First-principles data

| Crystal | Symmetry | Case | Method | Result |
|---|---|---|---|---|
| cubic CdLu₃N | Pm3̄m | - | r2SCAN | bulk modulus 100 GPa |
| hexagonal Fr₆Se₂IBr | P6̄m2 | - | r2SCAN | mean electron mass 0.31 m_e |
| rhombohedral Ga₄Al₃As₇ | R3m | - | r2SCAN | lattice constant a 4.011 Å; lattice constant c 68.74 Å; density 4.599 g/cm³; mean distance to the nearest neighbour 2.455 Å |
| L12 PtAu3 | Pm-3m | - | EAM (force field) | volume 16 Å³/atom |
| tetragonal CaZn₂Al₂ | P4/mmm | - | MACE-MPA-0 (machine-learned potential) | volume 19 Å³/atom |
| cubic ZrRuNiAl | F4̄3m | - | PBEsol | lowest optical phonon at the zone centre (negative if imaginary) 171.0 cm⁻¹ |
| rhombohedral HgSc₄As₄Se | R3m | +3% [112̄0] uniaxial strain, lateral dimensions fixed | HSE06 | computed smallest direct gap 2.108 eV; energy relative to the unstrained cell 5.777 meV/atom; uniaxial stress, positive in tension 2.128 GPa |
| Si3Sb4 | Fd-3m | - | LDA | density of states within about 0.4 eV of the Fermi level 0.580 states/eV per atom |